{"compound": "VCu3", "space_group": "#221", "method": "DFT-HSE06", "volume [Å³/atom]": 13.3}
{"compound": "Y3NiLi2Al3", "space_group": "#189", "system": "lattice parameters set to Y3NiZn2Al3 values", "method": "DFT-r2SCAN", "mean distance to the nearest neighbour [Å]": 2.707, "mean distance from the Li site to its 9 nearest neighbours [Å]": 2.920}